Computed values

Calculations on a chemically disordered alloy of V0.5Mg0.5B2 in P6/mmm with r²SCAN yield a mean nearest neighbour distances (V–B) of 2.35 Å and a mean nearest neighbour distances (Mg–B) of 2.40 Å.

Calculations on a chemically disordered alloy of Ni2Si0.875Ge0.125O4 in Fd-3m with r2SCAN+U yield a mean nearest neighbour distances (Si–O) of 1.66 Å and a mean nearest neighbour distances (Ge–O) of 1.77 Å.

Calculations on a random alloy of Y0.75Zr0.25B2 in P6/mmm with r²SCAN yield a mean nearest neighbour distances (Y–B) of 2.68 Å and a mean nearest neighbour distances (Zr–B) of 2.63 Å.

With r²SCAN, we obtain for a chemically disordered alloy of LaY0.125In0.875O3 in Pnma a mean nearest neighbour distances (Y–O) of 2.23 Å and a mean nearest neighbour distances (In–O) of 2.18 Å.

With r²SCAN, we obtain for a chemically disordered alloy of Ba3VPO8 in R-3m a mean nearest neighbour distances (V–O) of 1.71 Å and a mean nearest neighbour distances (P–O) of 1.55 Å.

With r²SCAN, we obtain for a chemically disordered alloy of Co0.75Ga0.25Pt3 in Pm-3m a mean nearest neighbour distances (Co–Pt) of 2.74 Å and a mean nearest neighbour distances (Ga–Pt) of 2.75 Å.

Calculations on a chemically disordered alloy of MgTi0.5Ge0.5O3 in R-3 with r²SCAN yield a mean nearest neighbour distances (Ti–O) of 1.97 Å and a mean nearest neighbour distances (Ge–O) of 1.92 Å.

Calculations on a chemically disordered alloy of Cu2Cd0.333Mg0.667SiSe4 in Pmn2_1 with r²SCAN yield a mean nearest neighbour distances (Cd–Se) of 2.66 Å and a mean nearest neighbour distances (Mg–Se) of 2.59 Å.